- Ru(0001) on top of Sr3SiO(100): r²SCAN+rVV10 smallest cross-interface atomic separation 2.42 Å, interface dipole (ID) 3.02 eV
- LaSb(100) on top of orthorhombic BiVO4(010): r²SCAN+rVV10 smallest cross-interface atomic separation 2.49 Å, interface dipole (ID) -1.08 eV
- Ta2N(10-10) on top of ferroelectric orthorhombic HfO2(100): r²SCAN+rVV10 smallest cross-interface atomic separation 2.08 Å, interface dipole (ID) -0.33 eV
- Ti2AlC(0001) on top of GeS(100): r²SCAN+rVV10 smallest cross-interface atomic separation 2.34 Å, interface dipole (ID) 0.98 eV
- NiB(111) on top of cubic ZnS(110): r²SCAN+rVV10 smallest cross-interface atomic separation 1.93 Å, interface dipole (ID) 0.47 eV
- Pd4Se(100) on top of Mg4Ta2O9(0001): r²SCAN+rVV10 smallest cross-interface atomic separation 2.15 Å, interface dipole (ID) 1.43 eV
- CoSn(20-21) on top of MgTe2(100): r²SCAN+rVV10 smallest cross-interface atomic separation 2.36 Å, interface dipole (ID) 0.05 eV
- LaCd(100) on top of AgCu2PS4(010): r²SCAN+rVV10 smallest cross-interface atomic separation 2.69 Å, interface dipole (ID) -2.12 eV
- Fd-3m Si(111) on I23 Bi12GeO20(110): r²SCAN+rVV10 smallest cross-interface atomic separation 1.64 Å
- Nb3Al2C(110) on top of InP(110): r²SCAN+rVV10 smallest cross-interface atomic separation 2.28 Å, interface dipole (ID) -0.55 eV
- Ccce AuSn4(010) on P63mc CdS(10-10): r²SCAN+rVV10 smallest cross-interface atomic separation 2.62 Å, interface dipole (ID) -0.54 eV
- Pt2Ge3(001) on top of KErS2(0001): r²SCAN+rVV10 smallest cross-interface atomic separation 3.32 Å, interface dipole (ID) 2.68 eV
- In(110) on top of La2SiO5(10-1): r²SCAN+rVV10 smallest cross-interface atomic separation 2.29 Å, interface dipole (ID) 0.95 eV
- HfGe2(010) on top of AgScO2(0001): r²SCAN+rVV10 smallest cross-interface atomic separation 1.80 Å, interface dipole (ID) 1.81 eV
- Sr3SnO(110) on top of SnF3(110): r²SCAN+rVV10 smallest cross-interface atomic separation 2.32 Å, interface dipole (ID) -2.62 eV
- Pnma Ni2Si(001) on R3m GeTe(11-20): r²SCAN+rVV10 smallest cross-interface atomic separation 2.29 Å, interface dipole (ID) -0.23 eV